Calculated properties

Calculations on a neutral C interstitial in Ca3Ga4Al2 in C2/m (27-atom cell, from the pure elements) with PET-OMAD-S (machine-learned potential) yield a formation energy of 1.63 eV.
With DFT (r2SCAN), we obtain for a neutral Si vacancy (site 3 of 8) in Si2CGe in Pm (32-atom cell, from the pure elements) (remark: doubtful) a formation energy of 1.46 eV.
With DFT (r2SCAN), we obtain for a neutral C interstitial in Zr4NbN5 in R-3m (30-atom cell, from the pure elements) a formation energy of 3.82 eV.
Calculations on a neutral Rh vacancy (VRh) (12-fold site) in Ga2PtRh3 in #10 (24-atom cell, from the pure elements) with hybrid DFT (HSE06) (remark: doubtful: it includes the strain energy of another functional's geometry) yield a formation energy of 1.58 eV.
Calculations on a neutral Pd vacancy (VPd) (site 2 of 2) in Pd6YCa in #187 (24-atom cell, from the pure elements) with MACE-MPA-0 (machine-learned potential) yield a formation energy of 1.13 eV.
With hybrid DFT (HSE06), we obtain for a neutral S vacancy (VS) (site 4 of 8) in Zn3HgS4 in #160 (48-atom cell, from the pure elements) a formation energy of 4.05 eV.
With DFT-PBEsol, we obtain for a neutral Tb vacancy in TbFe2Si2 in I4/mmm (25-atom cell, from the pure elements) (remark: not the ground state) a formation energy of 5.39 eV.
With r2SCAN+rVV10+SOC, we obtain for a neutral Se vacancy (VSe) (next to 2 Sn and 1 Ti) in PtSn2TiSe8 in #10 (24-atom cell, from the pure elements) (remark: doubtful: it includes the strain energy of another functional's geometry) a formation energy of 1.25 eV.
Calculations on a neutral Pd vacancy (VPd) in Pd2Ca2Sr in #127 (30-atom cell, from the pure elements) with r2SCAN+D3(BJ) yield a formation energy of 1.52 eV.
Calculations on a neutral Ba vacancy in BaRh2Zn2 in I4/mmm (25-atom cell, from the pure elements) with DFT (r2SCAN) yield a formation energy of 3.53 eV.
With MACE-MPA-0 (machine-learned potential), we obtain for a neutral Sc-on-Cu antisite defect (ScCu) in Cu4RhSc in #216 (24-atom cell, from the pure elements) a formation energy of -0.02 eV.
Calculations on a neutral Ar interstitial (Ar_i) in AuLa2Ge in #11 (32-atom cell, from the pure elements) with DFT-PBEsol yield a formation energy of 3.11 eV.
With BEEF-vdW, we obtain for a neutral H vacancy in Ti3SnH in Pm-3m (35-atom cell, from the pure elements) (remark: doubtful: it includes the strain energy of another functional's geometry) a formation energy of 0.74 eV.
Calculations on a neutral Al-on-Na antisite defect (AlNa) in AlNaSe2 in #122 (32-atom cell, from the pure elements) with PET-OMat-S (machine-learned potential) yield a formation energy of 2.84 eV.
Calculations on a neutral P vacancy (VP) in Al2In2PSb3 in #115 (32-atom cell, from the pure elements) with PBEsol+D3 (remark: doubtful: it includes the strain energy of another functional's geometry) yield a formation energy of 2.30 eV.
With hybrid DFT (HSE06), we obtain for a neutral Sb-on-Zr antisite defect (SbZr) (site 1 of 2) in Pt4Zr3Sb4 in #121 (33-atom cell, from the pure elements) (remark: doubtful: it includes the strain energy of another functional's geometry) a formation energy of 3.42 eV.